Q: What does DFT (r2SCAN) give for a Ru-for-Ga substitution in zincblende gallium arsenide (charge state +1)?
A: The Ru self-force constant (same in all directions) is 16.9 eV/Å².

Q: What does hybrid DFT (HSE06) give for a substitutional Ru dopant in c-silicon (uncharged) (remark: from a small supercell, whose images affect the defect strongly)?
A: The Ru self-force constant (same in all directions) is 17.4 eV/Å².

Task: estimate the hybrid DFT (HSE06) result for a Ru-for-C substitution in 3C-silicon carbide (space group #216) (uncharged) (remark: from a small supercell, whose images affect the defect strongly).
Answer: Ru self-force constant (same in all directions) 26.6 eV/Å²